MgGa2SnAs4 in I-4, no. 82, (102) facet; DFT (r2SCAN); surface energy: 0.67 J/m²
C4H6O2N4 in Cmcm; hybrid DFT (HSE06); computed least direct gap: 6.56 eV
LaAu3Al4 in P4/mmm, no. 123, (102) facet; BEEF-vdW, on RPBE's structures; adsorption energy of H by BEEF-vdW: -0.33 eV; adsorption energy of CO by BEEF-vdW: -0.63 eV; adsorption energy of H less that of CO by BEEF-vdW: 0.29 eV
HoSc2Fe9 in R-3m, (11-20) surface; DFT (r2SCAN); surface energy: 2.05 J/m²
Ag2CdSnSe3S in Cm, (11-2) surface; DFT (r2SCAN); surface energy: 0.37 J/m²
HgZnO2 in R-3m; hybrid DFT (HSE06); computed band gap: 2.23 eV
CaPt in Cmcm, no. 63; DFT (r2SCAN); volume: 22.8 Å³ per atom
SrLa2SnO6 in R-3; hybrid DFT (HSE06); volume: 15.7 Å³ per atom
Hf3GeO8 in I-42m, no. 121; DFT (r2SCAN); shear modulus: 54 GPa; Young's modulus: 149 GPa
x-Ca2SiO4 in P21/c; hybrid DFT (HSE06); computed least direct gap: 6.13 eV
alpha-magnesium orthosilicate; DFT (r2SCAN); energy of formation: -3.09 eV per atom [experimental value: formation enthalpy = -2174 kJ/mol (298 K)]
NbNiAs in Pnma, (210) surface, no spin; DFT (r2SCAN); surface energy: 1.49 J/m²
HfFeGe in P-62m, no. 189; DFT (r2SCAN); shear modulus: 85 GPa; Young's modulus: 213 GPa
TeSO4 in Cc, (11-1) surface; DFT (r2SCAN); surface energy: 0.39 J/m²
Hf3ZrN in P2/m, (10-1) surface; r2SCAN+rVV10; work function: 4.32 eV
LaCuSi in P6_3/mmc, no. 194, reaction: uptake_O2; the RPA on a reaction (on r2SCAN's orbitals); energy given off on taking up O2 by the RPA: 11.10 eV per molecule